First-principles data

r2SCAN+rVV10 run on K3Y5Bi4Se2 in R-3m finished: D_calc = 5.13 g/cm^3, energy above the convex hull of competing phases = 26 meV atom⁻¹, cohesive energy of the solid = 4.08 eV atom⁻¹, electronic density of states at the Fermi level N(EF) = 0.21 per eV per atom
r²SCAN run on LaThB4C2 in R-3m finished: D_calc = 7.17 g/cm^3, energy above the convex hull of competing phases = 6 meV atom⁻¹, cohesive energy of the solid = 6.80 eV atom⁻¹, electronic density of states at the Fermi level N(EF) = 0.22 per eV per atom
r²SCAN run on Mo2AlSi in Cmcm finished: D_calc = 6.91 g/cm^3, energy above the convex hull of competing phases = 239 meV atom⁻¹, cohesive energy of the solid = 5.03 eV atom⁻¹, electronic density of states at the Fermi level N(EF) = 0.66 per eV per atom
r²SCAN run on orthorhombic CsV4C4 in Cmmm finished: D_calc = 4.54 g/cm^3, energy above the convex hull of competing phases = 290 meV atom⁻¹, cohesive energy of the solid = 5.78 eV atom⁻¹, electronic density of states at the Fermi level N(EF) = 0.58 per eV per atom
r²SCAN run on monoclinic ErScNi in Pm finished: D_calc = 7.36 g/cm^3, energy above the convex hull of competing phases = 10 meV atom⁻¹, electronic density of states at the Fermi level N(EF) = 0.98 per eV per atom
revTPSS run on Au2Nb4N3 in R-3m finished: D_calc = 11.45 g/cm^3, electronic density of states at the Fermi level N(EF) = 0.41 per eV per atom
r2SCAN+rVV10 run on orthorhombic Ta7Nb6Te26 in Ama2 finished: D_calc = 7.59 g/cm^3, energy above the convex hull of competing phases = 34 meV atom⁻¹, cohesive energy of the solid = 4.66 eV atom⁻¹, electronic density of states at the Fermi level N(EF) = 0.14 per eV per atom
r²SCAN run on hexagonal HfTi2Mo3C6 in P63/mcm finished: D_calc = 8.38 g/cm^3, energy above the convex hull of competing phases = 15 meV atom⁻¹, cohesive energy of the solid = 7.14 eV atom⁻¹, electronic density of states at the Fermi level N(EF) = 0.06 per eV per atom
r2SCAN+rVV10 run on hexagonal ordered WTe0.5Se1.5 in P63/mmc finished: D_calc = 9.18 g/cm^3, energy above the convex hull of competing phases = 19 meV atom⁻¹, cohesive energy of the solid = 5.01 eV atom⁻¹
r2SCAN+rVV10 run on orthorhombic silver gallium ditelluride (AgGaTe2) in Pna21 finished: D_calc = 5.95 g/cm^3, energy above the convex hull of competing phases = -21 meV atom⁻¹, cohesive energy of the solid = 3.10 eV atom⁻¹; vs measured: AgGaTe2 (I-42d): cohesive energy 2.81 eV per atom (heat of atomization); AgGaTe2 (chalcopyrite, I-42d): density 6.05 g/cm³ (X-ray)
r²SCAN run on orthorhombic SrTa6O16 in Amm2 finished: D_calc = 8.01 g/cm^3, energy above the convex hull of competing phases = 14 meV atom⁻¹, cohesive energy of the solid = 7.30 eV atom⁻¹
GGA-PBEsol run on trigonal Na3Ga3(TeO6)(AsO4)2 in P321 finished: D_calc = 4.36 g/cm^3, energy above the convex hull of competing phases = -6 meV atom⁻¹
r²SCAN run on trigonal Ta3V14S32 in P-3m1 finished: D_calc = 4.15 g/cm^3, energy above the convex hull of competing phases = 24 meV atom⁻¹, cohesive energy of the solid = 4.85 eV atom⁻¹
LDA run on cubic Cu24Al7Sb in Pm-3m finished: D_calc = 8.07 g/cm^3, energy above the convex hull of competing phases = 34 meV atom⁻¹, electronic density of states at the Fermi level N(EF) = 0.26 per eV per atom
r2SCAN+rVV10 run on orthorhombic HgGaS2Cl in Cmc21 finished: D_calc = 5.17 g/cm^3, energy above the convex hull of competing phases = 21 meV atom⁻¹, cohesive energy of the solid = 2.97 eV atom⁻¹
r²SCAN run on tetragonal CsRh4Al2Si2 in P4/mmm finished: D_calc = 6.26 g/cm^3, energy above the convex hull of competing phases = 174 meV atom⁻¹, cohesive energy of the solid = 5.05 eV atom⁻¹, electronic density of states at the Fermi level N(EF) = 0.35 per eV per atom